Calculated properties

The reaction OH* + pyrrole → NC4H4* + H2O on a-SiO2 with a surface OH coverage of 4.1 per nm² (1.45 nm² cell) was studied in HSE06-D3(BJ)//r2SCAN+rVV10 (remark: r2SCAN+rVV10 missed its lab check on barriers; an approximate top, which may be no true saddle; one patch of a glass that a learned potential made; the adsorbed and transition states count from slightly different forms of the surface; the slab has a lower form), where its transition-state energy relative to the adsorbed state equals 1.79 eV. The reaction Si-H* + Ge2H6 → Si-GeH2(GeH3)* + H2 on Si0.5Ge0.5(100)-(2×1) slab with one H adsorbed on each atom of the surface dimers (1.22 nm² cell) was studied in ωB97M-V//r2SCAN+rVV10 (remark: r2SCAN+rVV10 missed its lab check on barriers; one random arrangement of the alloy), where its transition-state energy relative to the adsorbed state equals 2.57 eV and its transition-state energy relative to the separated reactants equals 2.07 eV. The reaction O-H* + AlMe3 → O-AlMe2* + CH4 (AlMe3 = trimethylaluminium) on amorphous Al2O3 with 7.2 OH per nm² (1.11 nm² cell) was studied in optB88-vdW//r2SCAN+rVV10 (remark: r2SCAN+rVV10 missed its lab check on barriers; a lower path may exist; includes a surface proton's move; one patch of a glass that a learned potential made; the slab has a lower form), where its transition-state energy relative to the adsorbed state equals 0.31 eV. Within optB88-vdW//r2SCAN+rVV10, the reaction N-H* + Ru(dmpd)2 → N-Ru(dmpd)* + Hdmpd (Ru(dmpd)2 = bis(2,4-dimethylpentadienyl)ruthenium) on a-Si3N4 with 4.3 NH2/nm² and 4.3 NH/nm² (1.16 nm² cell) (remark: r2SCAN+rVV10 missed its lab check on barriers; its edge-sharing tetrahedra may be unusually reactive; one patch of a glass that a learned potential made; the slab has a lower form) is found to have a transition-state energy relative to the adsorbed state of 1.09 eV and a transition-state energy relative to the separated reactants of 0.06 eV. The etch step (*Si)SiBr3 → *SiBr + SiBr2(g) (SiBr2 leaving) on Si(111), with one H on each top Si atom (1.15 nm² cell) was studied in rev-vdW-DF2//r2SCAN+rVV10 (remark: r2SCAN+rVV10 missed its lab check on barriers), where its E_act equals 1.48 eV, its backward barrier from the adsorbed product state equals 0.30 eV and its effective barrier including desorption, defined as the largest rise from any state to a later state equals 1.51 eV. Within r2SCAN+rVV10, the ligand transfer F* + Al(CH3)3 → CH3* + AlF(CH3)2, which hands CH3 to the added Zr atom (originally bonded to 6 F) on β-ZrF4(100) decorated with a single ZrF4 unit (1.54 nm² cell) (remark: this method missed its lab check on barriers; a lower path may exist) is found to have an intrinsic barrier from the adsorbed state of 0.57 eV, a transition-state energy relative to the separated reactants of -0.77 eV and a backward barrier from the adsorbed product state of 0.87 eV. Within rev-vdW-DF2//r2SCAN+rVV10, the reaction B(CH3)3(g) → B(CH3)2* + CH3* (dissociative adsorption; B(CH3)2 goes to the C atom and CH3 to the Si atom) at two bonded surface atoms (bare Si and bare C) on otherwise H-covered 4H-SiC(11-20) (1.07 nm² cell) (remark: r2SCAN+rVV10 missed its lab check on barriers) is found to have a forward reaction barrier from the adsorbed state of 0.30 eV, a transition-state energy relative to the separated reactants of -0.14 eV, a reverse activation barrier Ea(rev) of 1.77 eV and an effective energy barrier (largest climb from any state to any later state on the path) of 0.30 eV. The etch step *SnF + HCl(g) → *SnF-Cl + H (on 1 F) (HCl splitting its H-Cl bond) on fluorine-terminated (110) face of rutile SnO2 with 4.7 bridging and 4.7 singly coordinated F per nm² (1.29 nm² cell) was studied in RPBE//r2SCAN+rVV10 (remark: not checked against measurements; sensitive to the slab's thickness), where its intrinsic barrier from the adsorbed state equals 1.45 eV and its transition-state energy relative to the separated reactants equals 1.47 eV. The reaction AsH3(g) + H* → AsH2* + H2(g) (exchange with a surface group; the molecule's H atom bonds to the surface group's H atom, and the rest of the molecule stays on the surface) at a surface P atom on H-covered In0.5Ga0.5P(001)-2×2 (one H on each dimer, 1.28 nm² cell) was studied in ωB97M-V//r2SCAN+rVV10 (remark: not checked against measurements; one random arrangement of the alloy), where its forward reaction barrier from the adsorbed state equals 2.00 eV, its transition-state energy relative to the separated reactants equals 1.60 eV, its backward barrier from the adsorbed products equals 1.11 eV and its energetic span of the reaction path, desorption included (largest rise from any state to a later one) equals 2.00 eV. The reaction EtOH → OEt* + H* (by O-H scission; EtOH = ethanol) on bare (110) face of tungsten (1.13 nm² cell) was studied in RPBE//r2SCAN+rVV10 (remark: r2SCAN+rVV10 missed its lab check on barriers), where its transition-state energy relative to the adsorbed state equals 0.46 eV and its transition-state energy relative to the separated reactants equals 0.21 eV. Within rev-vdW-DF2//r2SCAN+rVV10, the reaction O-Hf(NEtMe)3* + H2O → O-Hf(NEtMe)2(OH)* + HNEtMe (co-reactant's ligand exchange; following O-H* + Hf(NEtMe)4 → O-Hf(NEtMe)3* + HNEtMe; the grafted Hf is bonded to two O and one OH of the surface) on hydroxylated m-HfO2(001) (7.6 bridging OH nm⁻²) (1.06 nm² cell) (remark: r2SCAN+rVV10 missed its lab check on barriers; a higher saddle may lie on the way; the barrier may be largely the molecule's release from another site) is found to have a forward reaction barrier from the adsorbed state of 0.92 eV, a transition-state energy relative to the separated reactants of 0.07 eV and a backward barrier from the adsorbed products of 1.00 eV. Within HSE06-D3(BJ)//r2SCAN+rVV10, the ligand transfer F* + CCl4 → Cl* + CFCl3, which hands Cl to a top Al atom (originally bonded to 6 F) on six-coordinate site of α-AlF3(01-12) (1.92 nm² cell) (remark: r2SCAN+rVV10 missed its lab check on barriers; a higher saddle may lie on the way; the barrier may be largely the molecule's release from another site; the saddle may be that of another motion) is found to have an intrinsic barrier from the adsorbed state of 0.86 eV, a transition-state energy relative to the separated reactants of 0.30 eV, a reverse activation energy from an intermediate of 0.75 eV and an effective barrier including desorption, defined as the largest rise from any state to a later state of 0.86 eV. The reaction Mg(C5H5)2(g) + H* → MgC5H5* + C5H6(g) (exchange with a surface group; the molecule's C atom bonds to the surface group's H atom, and the rest of the molecule stays on the surface) at a surface Ga atom on hydrogen-terminated GaN(0001) surface (H on three top atoms in four, 1.05 nm² cell) was studied in HSE06-D3(BJ)//r2SCAN+rVV10 (remark: not checked against measurements; crowded by its periodic images; other bonds change too), where its forward reaction barrier from the adsorbed state equals 1.29 eV, its transition-state energy relative to the separated reactants equals -0.02 eV and its reverse barrier (from the adsorbed state) equals 0.79 eV. Within rev-vdW-DF2//r2SCAN+rVV10, the etch step Br2(g) → Br (on 1 In and 1 Zn) + Br (on 1 O) (Br2 breaking its Br-Br bond) on amorphous InGaZnO4 (bare surface) (1.16 nm² cell) (remark: not checked against measurements; a lower path may exist; one patch of a glass that a learned potential made) is found to have an activation barrier (from an intermediate) of 0.33 eV, a transition-state energy relative to the separated reactants of -0.86 eV, a reverse activation energy from an intermediate of 0.02 eV and an overall reaction barrier, taken as the greatest climb from any state to one after it of 0.46 eV. Within r2SCAN+rVV10, the reaction H* + H* → H2(g) (recombinative desorption) at the two atoms of one dimer (Si-H and Si-H) on H-passivated Si0.75Ge0.25(001)-(2×1) strained to the Si lattice constant (−1.0%) (2.36 nm² cell) (remark: this method missed its lab check on barriers; one random arrangement of the alloy) is found to have an E_act of 2.68 eV and a backward barrier from the adsorbed products of 0.54 eV. The reaction BuSH → C4H9S* + H* (by C-H scission; BuSH = butanethiol) on bare (0001) face of ruthenium (1.01 nm² cell) was studied in RPBE//r2SCAN+rVV10 (remark: r2SCAN+rVV10 missed its lab check on barriers), where its transition-state energy relative to the adsorbed state equals 0.72 eV and its transition-state energy relative to the separated reactants equals 0.32 eV. The reaction O-HfCl3* + H2O → O-HfCl2(OH)* + HCl (co-reactant's ligand exchange; following O-H* + HfCl4 → O-HfCl3* + HCl; the grafted Hf is bonded to one O and two OH of the surface) on hydroxylated (0001) slab of hexagonal La2O3 bearing 10.0 OH per square nanometer of surface (1.20 nm² cell) was studied in HSE06-D3(BJ)//r2SCAN+rVV10 (remark: r2SCAN+rVV10 missed its lab check on barriers; a higher saddle may lie on the way; a lower path may exist; the barrier may be largely the molecule's release from another site), where its forward reaction barrier from the adsorbed state equals 1.68 eV, its transition-state energy relative to the separated reactants equals 0.75 eV and its reverse activation energy from an intermediate equals 1.28 eV. Within r2SCAN on r2SCAN+rVV10 geometries, the reaction Si-N + H2O → Si-OH + H-N of one molecule with one Si-N bond in amorphous SiOCN containing 11 atomic percent hydrogen (modeled as Si40O40N18C10H14) (mean over 3 typical bonds) (remark: barely checked against measurements; the glass is a bond-switching model; probably about 0.2 eV too low, to judge by coupled cluster on molecules; at some sites the attacked bond doesn't fully break; at some sites a higher saddle may lie on the way) is found to have a transition-state energy above the molecule's lowest state beside the bond of 1.96 eV. The reaction HfCp2Me2 → HfC11H13* + CH3* (HfCp2Me2 = bis(cyclopentadienyl)dimethylhafnium) on bare Cu(111) (0.88 nm² cell) was studied in rev-vdW-DF2//r2SCAN+rVV10 (remark: r2SCAN+rVV10 missed its lab check on barriers; from a constrained structure, not a true saddle), where its transition-state energy relative to the adsorbed state equals 0.75 eV and its transition-state energy relative to the separated reactants equals 0.06 eV. The reaction O-H* + HfCpCl3 → O-Hf(C5H5)Cl2* + HCl (HfCpCl3 = trichloro(cyclopentadienyl)hafnium) on TiN(111), with a full layer of O in the places of the next N, and H on one O in three (0.93 nm² cell) was studied in rev-vdW-DF2//r2SCAN+rVV10 (remark: r2SCAN+rVV10 missed its lab check on barriers; a lower path may exist; other bonds change too), where its transition-state energy relative to the adsorbed state equals 0.87 eV and its transition-state energy relative to the separated reactants equals 0.06 eV. Within RPBE//r2SCAN+rVV10, the reaction Al(CH3)3(g) → Al(CH3)2* + CH3* (dissociative adsorption) at two bonded surface atoms (bare Ge and bare Ge) on otherwise H-terminated Ge(110) (1.36 nm² cell) (remark: r2SCAN+rVV10 missed its lab check on barriers; the saddle may be that of another motion) is found to have a forward reaction barrier from the adsorbed state of 0.15 eV, a transition-state energy relative to the separated reactants of 0.21 eV, a reverse activation barrier Ea(rev) of 0.96 eV and an effective energy barrier (largest climb from any state to any later state on the path) of 0.21 eV. The reaction O-H* + Ru(C6H6)(chd) → O-Ru(C6H6)(chd·H)* (Ru(C6H6)(chd) = (benzene)(1,3-cyclohexadiene)ruthenium) on a-MoO3 surface (4.1 OH nm⁻²) representing the native oxide of molybdenum (1.46 nm² cell) was studied in HSE06-D3(BJ)//r2SCAN+rVV10 (remark: r2SCAN+rVV10 missed its lab check on barriers; a lower path may exist; from a constrained structure, not a true saddle; its electronic state is in doubt; one patch of a glass that a learned potential made), where its transition-state energy relative to the adsorbed state equals 1.55 eV and its transition-state energy relative to the separated reactants equals -0.09 eV. The etch step *OH + *OH → *O + H2O(g) (H2O forming from OH and a neighbouring OH; once the site has reacted with 2 HF) on adsorbate-free anatase TiO2(101) (1.16 nm² cell) was studied in rev-vdW-DF2//r2SCAN+rVV10 (remark: not checked against measurements; the initial surface may have a lower form), where its E_act equals 0.58 eV and its backward barrier from the adsorbed product state equals 0.27 eV. The reaction RuCpEt(CO)2 → Ru(C5H5)(CO)2* + Et* (RuCpEt(CO)2 = dicarbonyl(cyclopentadienyl)(ethyl)ruthenium) on bare Mo(110) (1.12 nm² cell) was studied in RPBE//r2SCAN+rVV10 (remark: r2SCAN+rVV10 missed its lab check on barriers), where its transition-state energy relative to the adsorbed state equals 0.57 eV and its transition-state energy relative to the separated reactants equals -0.77 eV.